Computed values

Q: What does r²SCAN give for Hf diffusion along the coincidence interface of Cu(111) with Ti-terminated TiN(111) (matched at 4:3 surface cells, rotated by 30°, TiN strained by -2.4% and -2.4%) (remark: this method missed its lab check; an idealized interface)?
A: The migration barrier of the pair of substitutional Hf and a vacancy on Cu sites (along [-101]) is 0.77 eV and the migration barrier of the pair of substitutional Hf and a vacancy on Cu sites (along [1-21]) is 0.77 eV.